Calculated properties

At the GGA-PBE level, orthorhombic GeHf2O6 (No. 21) (biaxial ε_∥ = -1%, (100) plane) shows an elastic strain energy of 1.159 meV per atom and a ⟨σ_∥⟩ (tension positive) of -0.758 GPa.

At the PET-OMAD-S (machine-learned potential) level, orthorhombic RuW2NbO8 (No. 65) (+1.5% strain applied along the [001] axis) shows an elastic strain energy of 2.099 meV per atom and a σ (uniaxial, tension positive) of 3.850 GPa.